Computed values

YSc₂Al₂N₅ (yttrium scandium aluminum nitride) (#166) by LDA -> calculated smallest direct gap 1.305 eV
LiF (lithium fluoride) by rSCAN -> calculated smallest direct gap 10.67 eV [experimental value: band gap 13.7 eV (rock salt, mostly low-temperature values)]